orthorhombic ordered Ta0.5Nb0.5N in Imm2, -1% biaxial strain in the (001) plane by DFT-PBEsol => volume 10.5 Å³/atom
trigonal BaSrRh2O6 (barium strontium rhodium oxide) in P3m1 by SevenNet-l3i5 (machine-learned potential) (remark: without LO-TO splitting) => highest zone-center phonon 584 cm-1
orthorhombic Au4AgGa intermetallic in Cmmm by MACE-MPA-0 (machine-learned potential) => lowest optical phonon at the zone centre (negative if imaginary) 51.68 cm⁻¹
monoclinic C10H6O6 in C2/c by GW (G0W0@HSE06) => computed smallest direct gap 5.125 eV
tetragonal Ti8MoWIr6 intermetallic in I4/mmm by MACE-MPA-0 (machine-learned potential) => elastic constant C44 74.68 GPa, Poisson's ratio (Hill average) 0.405, longitudinal speed of sound in a polycrystal 4.502 km/s, transverse speed of sound in a polycrystal 1.795 km/s, elastic Debye temperature 244.4 K
TiCoCu in I4mm, +2.4% biaxial strain in the (001) plane by DFT-PBEsol => magnetic moment 0.13 μB/atom
monoclinic Co4PdPt3 intermetallic in Cm, +1.5% shear strain between [100] and [010] by SOGGA => density of states within about 0.2 eV of the Fermi level 0.940 states/eV per atom, spin polarisation near the Fermi level -69.67 %, largest spin moment on one atom 1.918 μB
orthorhombic lanthanum iron oxide in Imma, +1.6% biaxial strain in the (001) plane, other dimensions held by DFT-r2SCAN => mean distance to the nearest neighbour 2.102 Å, shortest distance from La to its first shell of neighbours 2.372 Å, longest distance from La to its first shell of neighbours 3.236 Å
orthorhombic La3Rh4Ge4 (lanthanum rhodium germanide) in Immm by vdW-DF-cx (remark: doubtful: it includes the strain energy of another functional's geometry) => formation energy -0.89 eV/atom
orthorhombic LaCrC2 (lanthanum chromium carbide) in Amm2, at 2 GPa by OFR2 => magnetic moment 0.37 μB/atom
AgCuHgGeTe4 in Ama2 by DFT (LDA) => computed band gap 0.00 eV
hexagonal CdIn2HfO6 (cadmium indium hafnium oxide) in P-6m2 by r2SCAN+rVV10 (remark: doubtful: it includes the strain energy of another functional's geometry) => formation energy -2.10 eV/atom
SbB3N2P2 in P3m1 by DFT-r2SCAN => density 4.407 g/cm³, mean distance to the nearest neighbour 1.807 Å, lattice constant a 2.808 Å, lattice constant c 13.47 Å, mean distance from the B site to its first shell of neighbours 1.668 Å
Fe2AuCo2NiGa2 in P-4m2 by DFT-PBEsol => computed band gap 0.00 eV
W2RuAg in P4/mmm by DFT-PBEsol => bulk modulus 283 GPa
hexagonal U2Mn3Si (uranium manganese silicide) in P6_3/mmc by DFT-r2SCAN (remark: doubtful) => computed band gap 0.00 eV